DFT results

| formula | case | functional | highest harmonic wavenumber [cm-1] |
|---|---|---|---|
| aqueous species Cu(CH4N2S)(H2O)3⁺ | distorted tetrahedral, singlet, ligand bound by 1 S; ligand, in any protonation state: thiourea | B3LYP-D4/C-PCM with no outer waters | 3839 |